Formula & System & Theory & Remark & Result \\
\hline
O$_2$ as a molecular interstitial in a low-density model of amorphous InGaZnO$_4$ at 5.53 g/cm³ & site next to a void, relaxing at q = 0 to triplet O$_2$ with no O–metal bonds & hybrid DFT (HSE06) & a learned potential made the glass; not checked against measurements, and a related check on crystals missed; one site in one model; includes a lasting rearrangement of the glass & effective Hubbard correlation energy U of the defect 0.06 eV \\
V_O near the SiO$_2$/Si$_{0.75}$Ge$_{0.25}$(001) interface, Si$_{0.75}$Ge$_{0.25}$ strained to Si & z = 2.1 Å into a-SiO$_2$ (z = 0 at interface 2), bonding neighbors: 2 Si & HISS & one site in one model; the same calculation in HSE06 missed its lab check & Hubbard U of the defect level, U_eff, with q = +1 as the middle charge state -1.52 eV \\
C dangling bond back-bonded to three Si atoms near the SiO$_2$/4H-SiC(1$\bar{1}$00) interface & site 1.4 Å into 4H-SiC from slab interface 2 & TASK & one site in one model; the same calculation in HSE06 failed its lab check & Hubbard U of the defect level, U_eff, with q = 0 as the middle charge state 1.69 eV \\
molecular O$_2$ interstitial defect in amorphous InGaO (In/Ga = 3/1) & void-adjacent site, q = 0 geometry: triplet O$_2$, d(O–In) = 2.64 Å, no metal bond on the second O & hybrid DFT (HSE06) & a learned potential made the glass; not checked against measurements, and a related check on crystals missed; one site in one model & effective Hubbard correlation energy U of the defect 0.33 eV \\